Q: What does rev-vdW-DF2//r2SCAN+rVV10 give for the removal of one surface atom as SiCl3(g) on monolayer-H-terminated 4H-SiC(000-1), one H per surface C atom, after adsorbing 4.1 HCl per nm² (0.98 nm² surface cell) (remark: not checked against measurements; a rebuilt layer, which a real surface needn't reach; an upper bound; on the hexagonally stacked one of this polytype's two terraces)?
A: The ΔE_removal at the most favorable site found, with any ligands drawn from the surface is 3.53 eV.